Simulation summary

Compound, Space group, Functional, Atomic volume [Å³/atom]
Cd4S2SeTe, I-4, DFT-r2SCAN, 28.5